First-principles data

crystal & functional & result \\
\hline
hexagonal Hf(0001) on trigonal SiO$_2$(10$\bar{1}$0) & r2SCAN+rVV10 & shortest interfacial contact distance 2.17 angstrom \\
R32 Ni3Se2(01-12) on F-43m InP(110) & r2SCAN+rVV10 & shortest interfacial contact distance 2.24 angstrom; interfacial dipole energy 0.26 eV \\
orthorhombic SrRuO$_3$(101) on c-BN(100) & r2SCAN+rVV10 & shortest interfacial contact distance 1.36 angstrom; interfacial dipole energy -0.01 eV \\
P63/mmc NbSe2(0001) on Fm-3m CaF2(111) & r2SCAN+rVV10 & shortest interfacial contact distance 2.99 angstrom; interfacial dipole energy 0.20 eV \\